Simulation summary

formula	symmetry	case	method	result	experiment
HgTi₅S₈	C2/m	-	r2SCAN+rVV10	crystal density 4.42 g/cm^3; E_hull (compound itself excluded from the hull) 37 meV atom⁻¹; E_coh per atom 5.05 eV/atom; density of states at the Fermi level 0.46 per eV per atom	-
ZnInON	Pca21	(010) surface	r²SCAN	surface energy per unit area 0.9 J/m²	-
Ca₃Sn₂N₂	I4/mmm	-	HSE06	magnetic moment per atom 0.0 μB per atom	-
Ba₂RuO₅	I4mm	-	r²SCAN	phononic thermal conductivity κph parallel to the crystallographic a axis at 300 K from the BTE at the r2SCAN level 1.79 W/m·K; lattice thermal conductivity along the b axis at 300 K (BTE, r2SCAN) 1.79 W/m·K; lattice contribution to the c-axis thermal conductivity at 300 K from Boltzmann transport theory at the r2SCAN level 2.17 W/m·K; Λ at κ_cum/κL = 0.5 (r2SCAN phonon BTE, 300 K) 12.2 nm; average LTC at 300 K excluding isotope scattering, from r2SCAN Boltzmann transport calculations 1.93 W/m·K; four-phonon contribution to the total scattering rate of heat-carrying phonons at 300 K (BTE, r2SCAN) 9.8 %	-
Li₂BaSiTe₄	I4̄2m	-	derived from AMSET without the carriers' screening of phonons (r2SCAN's bands fitted to HSE06's, with spin-orbit coupling), and from the phonons' Boltzmann equation (r2SCAN)	figure of merit zT at 900 K and optimal electron doping, with κl scaled from its 300 K value 0.499	-
BaGa(BO3)F2	P63/m	-	r²SCAN	formation energy -3.1 eV/atom	-
NaCd₂InTe₄	I4̄2m	-	full matrix elements in PBEsol, on HSE06's bands	full-matrix-element electron mobility 640 cm²/(V s)	-
CaIn₂F₈	C2/m	-	optB86b-vdW	calculated bandgap energy 4.5 eV	-
Sc₃InN₂	P6₃/mmc	-	r²SCAN	spectral bandwidth of optical hyperbolicity 0.52 eV; C* 19; L* value 74.8; CIELAB a* -1; color coordinate b* 19; minimum plasma energy over polarizations 1.19 eV	-
cesium scandium molybdate	P3̄m1	-	HSE06	calculated direct band gap 5.21 eV; bandgap calculated with spin–orbit coupling (SOC) 5.19 eV	-
chalcopyrite ZnSiP2	I-42d	-	G0W0@r2SCAN (with r2SCAN's spin-orbit coupling added)	calculated offset of the smallest direct gap above the band gap in G0W0 with SOC 0.00 eV	-
FeSi-type chromium monosilicide	-	-	r²SCAN	calculated bandgap energy 0.0 eV	band gap 0 eV (metallic, no gap)